Computed values

We ran hybrid DFT (HSE06) on Ba$_4$SnS$_5$ in I4 and found that its electronic permittivity is 5.13, its refractive index is 2.27, its birefringence is 0.052, its reflectance below the gap is 0.150 and its electronic polarisability is 43.3 Å³ per formula unit.